First-principles data

## NaAg4Br5 (I4/mmm)
PBEsol results
lowest q = 0 optical phonon frequency ν_opt (minus sign if imaginary): 19.23 1/cm

## ZrAuCuIn (F-43m, cubic)
r2SCAN results
EPC constant λ: 0.546
electronic mean free path at room temperature: 5.003 nm

## Ba₂Rh (P6₃mc, hexagonal)
PBEsol results
formation enthalpy: -0.12 eV per atom

## HfPt₂Se₃Te₃ (P3m1, trigonal)
rVV10 results
theoretical energy gap: 0.00 eV